When an isolated slab with 5 metal-atom layers built from bulk antipolar Pbca HfO₂ in the (211) orientation (Miller indices based on a 10.0 × 5.2 × 5.0 Å unit cell, relaxed in-plane lattice constants, areas taken before relaxation, unpassivated) is calculated with r2SCAN+rVV10 (remark: not checked against measurements), the average bond length in cation layer 1 from the surface (averaged over both surfaces) is 2.102 angstrom, the average bond length in cation layer 2 from the surface (averaged over both surfaces) is 2.122 angstrom and the average bond length in cation layer 3 from the surface (averaged over both surfaces) is 2.122 angstrom.
We ran r2SCAN+rVV10 on a free-standing (110) film of 8 cation layers cut from polar orthorhombic (Pca21) ZrO2 (polar axis c, with 2 H2O taken up on each face per 37 Å² cell) (remark: not checked against measurements) and found that its average bond length in cation layer 1 from the surface (averaged over both surfaces) is 2.107 angstrom, its average bond length in cation layer 2 from the surface (averaged over both surfaces) is 2.134 angstrom, its average bond length in cation layer 3 from the surface (averaged over both surfaces) is 2.146 angstrom and its average bond length in cation layer 4 from the surface (averaged over both surfaces) is 2.145 angstrom.
When a free-standing (011) film of 8 cation layers cut from polar orthorhombic (Pca21) Hf0.5Zr0.5O2 (polar axis c, Hf and Zr in alternate planes, with 3 H2O taken up on each face and 1 × (H⁺ taken off on the positive face and H⁺ added on the negative face) per 37 Å² cell) is calculated with r2SCAN+rVV10 (remark: not checked against measurements), the ⟨d_bond⟩ in cation layer 1 from the P+ face is 2.113 angstrom, the ⟨d_bond⟩ in cation layer 2 from the P+ face is 2.151 angstrom, the ⟨d_bond⟩ in cation layer 3 from the P+ face is 2.139 angstrom, the ⟨d_bond⟩ in cation layer 4 from the P+ face is 2.140 angstrom, the ⟨d_bond⟩ in cation layer 5 from the P+ face is 2.140 angstrom and the ⟨d_bond⟩ in cation layer 6 from the P+ face is 2.142 angstrom.